Simulation summary

Compound; Symmetry; Theory; Result
Ga₆MnHf₂; C2/m, #12; r2SCAN meta-GGA; "electric field gradient Vzz at Hf -11.6 ×10²¹ V/m²; electric field gradient asymmetry η at the hafnium nucleus 0.47; absolute value of the nuclear quadrupole coupling constant of hafnium 949 MHz; highest nuclear quadrupole resonance frequency of hafnium 199 MHz; electric field gradient Vzz at Mn 2.43 ×10²¹ V/m²; electric field gradient asymmetry η at the manganese nucleus 0.32"
Ga₂La; P6/mmm, #191; r2SCAN meta-GGA; "electric field gradient Vzz at La 3.88 ×10²¹ V/m²; electric field gradient asymmetry η at the lanthanum nucleus 0.00; absolute value of the nuclear quadrupole coupling constant of lanthanum 19.3 MHz; highest nuclear quadrupole resonance frequency of lanthanum 4.14 MHz; electric field gradient Vzz at Ga -0.21 ×10²¹ V/m²; electric field gradient asymmetry η at the gallium nucleus 0.00"
FeNb₄C₂; Cmcm, #63; r2SCAN meta-GGA; "electric field gradient Vzz at Fe -3.58 ×10²¹ V/m²; electric field gradient asymmetry η at the iron nucleus 0.43; electric field gradient Vzz at C -0.35 ×10²¹ V/m²; electric field gradient asymmetry η at the carbon nucleus 0.10"
SnCo₄Hf; F4̄3m, #216; r2SCAN meta-GGA; "electric field gradient Vzz at Hf 0.00 ×10²¹ V/m²; electric field gradient Vzz at Co -6.11 ×10²¹ V/m²; electric field gradient asymmetry η at the cobalt nucleus 0.00; absolute value of the nuclear quadrupole coupling constant of cobalt 62.1 MHz; highest nuclear quadrupole resonance frequency of cobalt 13.3 MHz; electric field gradient Vzz at Sn 0.00 ×10²¹ V/m²"